Calculated properties

r²SCAN predicts that RuAl (ruthenium aluminide) [Pm-3m, cubic] (sheared along [001] on the (110) plane with hydrostatic pressure held at 8 GPa, remaining stresses relaxed, stress and strain referenced to the hydrostatically compressed crystal) (remark: run without spin, though a magnetic state lies lower at the highest stress) has a minimum eigenvalue of the acoustic tensor at 14% shear strain of 65.1 GPa and a minimum eigenvalue of the acoustic tensor at 17.5% shear strain of 45.7 GPa.
r²SCAN gives WSi2 (tungsten disilicide) [I4/mmm, tetragonal] (C11b-type structure, uniaxially strained normal to (110), without Poisson contraction) (remark: past the first instability in r2SCAN) a minimum acoustic wave modulus ρv_min² (12% strain in tension) of 91.0 GPa and a minimum acoustic wave modulus ρv_min² (18% strain in tension) of -50.5 GPa.
r²SCAN predicts that GaAs (gallium arsenide) [F-43m, cubic] (under (111)[-1-12] shear, all other stress components relaxed) has a minimum eigenvalue of the acoustic tensor at 28% shear strain of 4.9 GPa.
r²SCAN gives Ru [P63/mmc] (in uniaxial strain normal to (10-10), lateral lattice held) a minimum acoustic wave modulus ρv_min² (9% strain in tension) of 100.2 GPa and a minimum acoustic wave modulus ρv_min² (12% strain in tension) of 73.2 GPa.